Compound  System  Method  Remark  Result
O vacancy decorated with 2 H atoms near the (001) interface of monoclinic HfO2 on amorphous SiO2  0.2 Å inside the m-HfO2 layer, measured from interface 1  HSE06  one site in one model; this method missed its lab check  isotropic Hf-177 hyperfine coupling of the atom with the most spin (charge state +1) 144.3 MHz
an O vacancy near the interface of HfO2/SiO2 on Si(001)  3.6 Å into the amorphous HfO2 from interface 3, the second interface of SiO2 with HfO2, at a site bonded to 3 Hf  HSE06  one site in one model; this method missed its lab check  isotropic Hf-177 hyperfine coupling of the atom with the most spin (charge state +1) 435.8 MHz
H interstitial near the amorphous HfO2/monolayer WS2 interface  site in a-HfO2 at 5.6 Å from interface no. 2, bound to 1 O in the +1 state and to 3 Hf in the -1 state  HSE06+D3(BJ)  one site in one model; the H stays a proton, with its electrons on the stack's own atoms; this method missed its lab check  isotropic Hf-177 hyperfine coupling of the atom with the most spin (charge state 0) 55.5 MHz
oxygen vacancy near the a-La2O3/a-HfO2 interface  a-HfO2 side, 4.1 Å from interface 2, site with 3 Hf nearest neighbors  HSE06  one site in one model; this method missed its lab check  isotropic Hf-177 hyperfine coupling of the atom with the most spin (charge state -1) -40.5 MHz